Computed values

formula & system & method & remark & result \\
\hline
fluorinated ($\bar{1}$11) face of monoclinic-phase HfO$_2$ carrying 18.3 fluorine atoms per square nanometer & N atom (bonded to 2 C and Ta; N-C 1.45 Å, N-Ta 2.04 Å) of intact adsorbed Ta(NMe2)5, surface concentration Γ = 0.76 nm⁻² & PBEsol ΔSCF on r2SCAN+rVV10 geometries & not checked against measurements; the surface is metastable, as it has a lower form; a bond of the surface opens & core-level N 1s binding-energy shift (relative to N bonded to 2 C and Ta in gaseous Ta(NMe2)5, a mean over 5 such atoms) 2.91 eV \\
orthorhombic Hf$_{0.5}$Zr$_{0.5}$O$_2$ slab between the (111) surfaces of two TiN electrodes, with a further 5.6 O atoms per square nanometre & N atom (bonded to 6 Ti at 2.15 to 2.17 Å; 3.0 Å from the defect's centre; 3.5 Å into the electrode from the electrode's outer plane that the polarization points away from) at O on N's site (3.5 Å into the electrode from the electrode's outer plane that the polarization points towards) in a stack & r2SCAN ΔSCF & atoms' shifts narrowly missed their lab check; one small model of the interface; the oxide has a head-to-head domain wall & core-level N 1s binding-energy shift (relative to the same atom without the defect) 0.06 eV \\
hydroxylated ($\bar{1}$11) surface of monoclinic ZrO$_2$ with 4.5 bridging OH groups per nm² & N atom (bonded to 2 C and Hf; one of 2 alike) of intact adsorbed Hf(NMe2)4, surface concentration Γ = 0.75 nm⁻² & r2SCAN ΔSCF on r2SCAN+rVV10 geometries & not checked against measurements; a bond of the surface opens & core-level N 1s binding-energy shift (relative to N bonded to 2 C and Hf in gaseous Hf(NMe2)4) -0.77 eV; initial-state part of the N 1s shift (relative to N bonded to 2 C and Hf in gaseous Hf(NMe2)4) 0.15 eV; final-state (screening) part of the N 1s shift (relative to N bonded to 2 C and Hf in gaseous Hf(NMe2)4) -0.92 eV \\
pristine cobalt (0001) substrate & N atom (bonded to H, C and N) of intact adsorbed 1,2,4-triazole, surface concentration Γ = 1.19 nm⁻² & PBEsol ΔSCF on r2SCAN+rVV10 geometries & not checked against measurements & core-level N 1s binding-energy shift (relative to N bonded to H, C and N in gaseous triazole, after adding the adsorbate-free surface's work function) -1.50 eV \\